Simulation summary

formula, system, functional, remark, ΔE_B(In 3d) with respect to the pristine-film In average [eV]
"InGaZnO4 (amorphous, quench rate = 270 K/ps)", "In atom (with a share of the trapped electrons; neighbours O at 2.09, 2.22, 2.25 and 2.26 Å; nearest metal In at 2.68 Å; 2.05 Å from the defect) at an O vacancy (charge 0; the missing O was bonded to 3 In and 1 Ga; nearest metals In at 1.5 Å, In at 2.1 Å, In at 2.4 Å, Ga at 2.8 Å and In at 3.7 Å)", HSE06 ΔSCF on r2SCAN geometries, not checked against measurements; a learned potential made the glass, -0.07